formula; case; theory; length of its Al-Al bond to the surface (before the kick) [Å]; mean length of its Al-F bonds to the surface before the kick [Å]; Al–F distance inside the group before the recoil kick [Å]; total QTAIM charge of the group prior to recoil [e]; q(Al) of the kicked atom (Bader partitioning, before recoil) [e]; average Bader charge on the bonded Al neighbours prior to recoil [e]
initially bare Al(111), then modified (added F: 14.5 per nm²); recoil ejection of AlF from the surface, kick along the outward normal to the group AlF as a whole, which has 1 Al-Al and 4 Al-F bonds to the surface and whose Al lies 1.46 Å below the highest atom, 0.83 nm² cell at 0 K; DFT (r2SCAN); 2.83; 1.81; 1.64; 1.70; 2.53; 2.55